Simulation summary

formula  system  method  result
first transition state in the aqueous cleavage of the Ga-O bond of Ga(OH)2(H2O)-OSi(OH)3 (a cluster model of a silicate of Ga) by H3PO4  3 further explicit waters, etchant at 1 mol/L, a path on which the metal first binds the new group; at this point: Ga-O forms and H transfer  B3LYP-D4/C-PCM  Ga–O_LG distance (LG: leaving group) 1.827 angstrom; magnitude of the imaginary wavenumber 587 cm-1; r(Ga–O, forming) 3.196 angstrom; bond angle between the attacking and departing groups 73 deg
second transition state in the aqueous cleavage of the Ga-O bond of Ga(OH)2(H2O)-OGa(OH)2(H2O) (a cluster model of Ga2O3) by HO2⁻ (keeping its O-O bond)  3 further explicit waters, etchant at 1 mol/L, a path on which the metal first binds the new group; at this point: Ga-O breaks  B3LYP-D4/C-PCM  Ga–O_LG distance (LG: leaving group) 2.701 angstrom; magnitude of the imaginary wavenumber 81 cm-1